Simulation summary

G0W0@ωB97X-D3(BJ)//ωB97X-D3(BJ) gives gaseous CF3NF2 (name: pentafluoromethylamine) (remark: not checked against measurements) a binding energy of occupied level 14 (counted from the highest, with levels of like energy grouped) of 39.8 eV and a binding energy of occupied level 16 (counted from the highest, with levels of like energy grouped) of 41.2 eV.
G0W0@ωB97X-D3(BJ)//ωB97X-D3(BJ) predicts that gaseous Zn(allyl)Me (name: (allyl)(methyl)zinc) (remark: not checked against measurements) has a binding energy of occupied level 14 (counted from the highest, with levels of like energy grouped) of 21.7 eV and a binding energy of occupied level 15 (counted from the highest, with levels of like energy grouped) of 24.5 eV.